First-principles data

orthorhombic BeCd$_{2}$SSe$_{2}$ (Imm2) by DFT-PBEsol → electron effective mass 0.13 m0
tetragonal LiLa$_{2}$AuO$_{2}$Te$_{2}$ (P-4m2) by DFT-HSE06 → electron effective mass 4.28 m0
tetragonal ZnGa$_{2}$Se$_{4}$ (P-42m) by HLE17 → electron effective mass 0.19 m0
Zn2SeS (P-4m2), 1 + 1 superlattice by PBEsol+D3(BJ) → electron effective mass 0.14 m0